Simulation summary

Crystal & Case & Theory & Remark & Transition level above valence band of monolayer MoS2 (0/-1) [eV] & Transition level above valence band of monolayer MoS2 (-1/-2) [eV] \\
\hline
V_S–F complex near the a-HfO2/1L-MoS2 interface & 1.5 Å into the monolayer MoS2 from interface 1 & r²SCAN+rVV10 & one site in one model; one charge is only metastable; the same calculation in HSE06 missed its lab check & 1.75 & 2.24 \\